Compound  Case  Functional  Remark  Result
amorphous 5:1:6 indium-gallium-zinc oxide  Zn atom (bonded to 4 O; 3.35 Å from the defect) at interstitial H (charge -1; as H on metal; nearest metals Zn at 1.7 Å, In at 2.0 Å, In at 2.6 Å, Zn at 3.0 Å and Ga at 3.1 Å)  LAK on r2SCAN geometries  such values missed their lab check; a learned potential made the glass; usually not the lowest form at this charge  ⁶⁷Zn C_Q 22.2 MHz
amorphous In-Ga-Zn oxide (In:Ga:Zn = 1:2:1)  Zn atom (bonded to 5 O; 3.62 Å from the defect) at an O vacancy holding one H (charge +1; as H on metal; the missing O was bonded to 2 In and 1 Ga; nearest metals In at 2.0 Å, In at 2.1 Å, Ga at 3.0 Å, In at 3.3 Å and Zn at 3.3 Å)  DFT (r2SCAN)  such values missed their lab check; a learned potential made the glass  ⁶⁷Zn C_Q -26.1 MHz; electric-field-gradient (EFG) asymmetry η 0.28
amorphous ternary oxide containing indium and zinc in a mole ratio of 1 to 5  Zn atom (bonded to 5 O; 2.81 Å from the defect) (the higher in coupling of 2 such) at interstitial H (charge +1; as a hydroxyl; nearest metals Zn at 2.4 Å, In at 2.8 Å, Zn at 2.8 Å, Zn at 2.8 Å and In at 2.9 Å)  LAK on r2SCAN geometries  such values missed their lab check; a learned potential made the glass; includes a lasting rearrangement of the glass  ⁶⁷Zn C_Q 11.3 MHz
amorphous 4:1:1 indium-gallium-zinc oxide  Zn atom (neighbours O at 1.98, 1.99 and 2.01 Å; H at 1.61 Å; nearest metal In at 2.77 Å; 1.61 Å from the defect) at interstitial H (charge -1; as H on metal; nearest metals Zn at 1.6 Å, In at 1.8 Å, In at 3.0 Å, Ga at 3.2 Å and In at 3.2 Å)  LAK on r2SCAN geometries  such values missed their lab check; a learned potential made the glass; usually not the lowest form at this charge  ⁶⁷Zn C_Q 20.2 MHz; electric-field-gradient (EFG) asymmetry η 0.35
amorphous ternary oxide containing gallium and zinc in a mole ratio of 1 to 5  Zn atom (bonded to 4 O; 4.00 Å from the defect) (the higher in coupling of 2 such) at an O vacancy holding one H (charge -1; as H on metal; the missing O was bonded to 1 Ga and 3 Zn; nearest metals Zn at 1.4 Å, Zn at 1.9 Å, Zn at 2.0 Å, Ga at 2.3 Å and Zn at 3.3 Å)  HSE06 on r2SCAN geometries  such values missed their lab check; a learned potential made the glass; it may ionize in a larger cell; metals trap two of the electrons, and in HSE06 such forms are almost never as stable as charge +1  ⁶⁷Zn C_Q 27.6 MHz
amorphous 2:1:2 indium-gallium-zinc oxide  Zn atom (bonded to 4 O; 3.38 Å from the defect) at an O vacancy (charge 0; the missing O was bonded to 1 In, 1 Ga and 2 Zn; nearest metals Zn at 1.6 Å, Ga at 1.8 Å, Zn at 1.8 Å, In at 2.9 Å and Zn at 3.4 Å)  HSE06 on r2SCAN geometries  such values missed their lab check; a learned potential made the glass  ⁶⁷Zn C_Q 36.6 MHz
amorphous 1:3:2 indium-gallium-zinc oxide  Zn atom (bonded to 4 O at 1.90 to 2.17 Å), sample 7, generated by quenching, no defect introduced  DFT (r2SCAN)  such values missed their lab check; a learned potential made the glass  ⁶⁷Zn C_Q -28.5 MHz; electric-field-gradient (EFG) asymmetry η 0.45
amorphous ternary oxide containing indium and zinc in a mole ratio of 1 to 2  Zn atom (bonded to 4 O at 1.95 to 2.26 Å), sample 2, generated by quenching, no defect introduced  DFT (r2SCAN)  such values missed their lab check; a learned potential made the glass  ⁶⁷Zn C_Q 30.6 MHz; electric-field-gradient (EFG) asymmetry η 0.15
amorphous In-Ga-Zn oxide (In:Ga:Zn = 1:1:4)  Zn atom (neighbours O at 1.97, 1.98 and 2.02 Å; H at 1.63 Å; nearest metal Zn at 2.63 Å; 1.63 Å from the defect) at an O vacancy holding two H (charge 0; as two H on metals; the missing O was bonded to 1 In and 3 Zn; nearest metals Zn at 1.9 Å, Zn at 2.1 Å, Zn at 2.3 Å, In at 2.6 Å and Zn at 3.1 Å)  LAK on r2SCAN geometries  such values missed their lab check; a learned potential made the glass  ⁶⁷Zn C_Q 20.5 MHz; electric-field-gradient (EFG) asymmetry η 0.11
amorphous 1:3:6 indium-gallium-zinc oxide  Zn atom (bonded to 5 O; 3.66 Å from the defect) at interstitial H (charge -1; as H on metal; nearest metals Zn at 1.6 Å, Zn at 1.7 Å, Ga at 2.3 Å, Zn at 2.8 Å and In at 3.1 Å)  LAK on r2SCAN geometries  such values missed their lab check; a learned potential made the glass; usually not the lowest form at this charge  ⁶⁷Zn C_Q -7.6 MHz
amorphous In-Ga-Zn oxide (In:Ga:Zn = 1:1:2)  Zn atom (bonded to 5 O; 3.33 Å from the defect) at interstitial H (charge +1; as a hydroxyl; nearest metals In at 2.5 Å, In at 2.6 Å, Zn at 2.7 Å, In at 2.8 Å and Zn at 2.8 Å)  LAK on r2SCAN geometries  such values missed their lab check; a learned potential made the glass  ⁶⁷Zn C_Q -5.8 MHz
amorphous 2:2:1 indium-gallium-zinc oxide  Zn atom (bonded to 4 O at 1.90 to 2.18 Å), sample 5, generated by quenching, no defect introduced  DFT (r2SCAN)  such values missed their lab check; a learned potential made the glass  ⁶⁷Zn C_Q -20.1 MHz; electric-field-gradient (EFG) asymmetry η 0.47
low-density amorphous structure of InGaZnO<sub>4</sub> at 4.75 grams per cubic centimetre  Zn atom (bonded to 4 O at 1.91 to 2.03 Å), sample 7, generated by quenching, no defect introduced  DFT (r2SCAN)  such values missed their lab check; a learned potential made the glass  ⁶⁷Zn C_Q 30.7 MHz; electric-field-gradient (EFG) asymmetry η 0.35
amorphous Ga-Zn oxide (Ga:Zn = 1:2)  Zn atom (bonded to 4 O; 3.26 Å from the defect) at interstitial H (charge +1; as a hydroxyl; nearest metals Zn at 2.5 Å, Zn at 2.5 Å, Zn at 2.5 Å, Zn at 2.9 Å and Ga at 2.9 Å)  HSE06 on r2SCAN geometries  such values missed their lab check; a learned potential made the glass  ⁶⁷Zn C_Q -14.5 MHz
amorphous Ga-Zn oxide (Ga:Zn = 1:1)  Zn atom (neighbours O at 1.89, 1.95, 1.95 and 2.11 Å; nearest metal Zn at 2.81 Å; 2.24 Å from the defect) at an O vacancy (charge +2; the missing O was bonded to 1 Ga and 3 Zn; nearest metals Ga at 2.1 Å, Zn at 2.2 Å, Zn at 2.2 Å, Zn at 2.2 Å and Ga at 3.0 Å)  LAK on r2SCAN geometries  such values missed their lab check; a learned potential made the glass; includes a lasting rearrangement of the glass  ⁶⁷Zn C_Q 28.7 MHz; electric-field-gradient (EFG) asymmetry η 0.44
amorphous 5:1:3 indium-gallium-zinc oxide  Zn atom (bonded to 4 O at 1.97 to 2.06 Å), sample 3, generated by quenching, no defect introduced  r2SCAN with semicore states  such values missed their lab check; a learned potential made the glass  ⁶⁷Zn C_Q 10.6 MHz
amorphous In-Ga-Zn oxide (In:Ga:Zn = 3:2:1)  Zn atom (bonded to 5 O; 3.98 Å from the defect) at an O vacancy holding one H (charge -1; as H on metal; the missing O was bonded to 3 In and 1 Ga; nearest metals Ga at 1.6 Å, In at 1.7 Å, In at 2.3 Å, In at 2.5 Å and Ga at 3.7 Å)  LAK on r2SCAN geometries  such values missed their lab check; a learned potential made the glass; it may ionize in a larger cell; metals trap two of the electrons, and in HSE06 such forms are almost never as stable as charge +1  ⁶⁷Zn C_Q -24.2 MHz
amorphous ternary oxide containing indium and zinc in a mole ratio of 1 to 3  Zn atom (bonded to 4 O; 2.49 Å from the defect) at interstitial H (charge -1; as a hydroxyl; nearest metals Zn at 2.3 Å, Zn at 2.3 Å, Zn at 2.4 Å, Zn at 2.5 Å and Zn at 2.7 Å)  HSE06 on r2SCAN geometries  such values missed their lab check; a learned potential made the glass; it may ionize in a larger cell; metals trap two of the electrons, and in HSE06 such forms are almost never as stable as charge +1; includes a lasting rearrangement of the glass  ⁶⁷Zn C_Q 13.5 MHz
amorphous In-Zn oxide (In:Zn = 1:1)  Zn atom (bonded to 4 O; to 5 O without the defect; 3.99 Å from the defect) at interstitial H (charge -1; as H on metal; nearest metals Zn at 1.6 Å, In at 1.9 Å, Zn at 2.4 Å, Zn at 2.7 Å and In at 2.8 Å)  DFT (r2SCAN)  such values missed their lab check; a learned potential made the glass; usually not the lowest form at this charge; the sign means little, as η is near 1  ⁶⁷Zn C_Q 18.2 MHz; electric-field-gradient (EFG) asymmetry η 0.95
amorphous In-Ga-Zn oxide (In:Ga:Zn = 3:1:2)  Zn atom (bonded to 4 O; 3.67 Å from the defect) at an O vacancy holding two H (charge +2; as one H on metal and a hydroxyl; the missing O was bonded to 1 In, 1 Ga and 2 Zn; nearest metals Zn at 1.7 Å, Ga at 2.0 Å, Zn at 2.1 Å, In at 3.0 Å and Ga at 3.4 Å)  LAK on r2SCAN geometries  such values missed their lab check; a learned potential made the glass; includes a lasting rearrangement of the glass; the sign means little, as η is near 1  ⁶⁷Zn C_Q 18.8 MHz
amorphous 4:2:3 indium-gallium-zinc oxide  Zn atom (bonded to 5 O at 2.05 to 2.22 Å), sample 2, generated by quenching, no defect introduced  HSE06 on r2SCAN geometries  such values missed their lab check; a learned potential made the glass; the sign means little, as η is near 1  ⁶⁷Zn C_Q -9.7 MHz
amorphous ternary oxide containing indium and zinc in a mole ratio of 5 to 1  Zn atom (bonded to 4 O at 1.96 to 2.01 Å), sample 1, generated by quenching, no defect introduced  LAK on r2SCAN geometries  such values missed their lab check; a learned potential made the glass  ⁶⁷Zn C_Q -14.5 MHz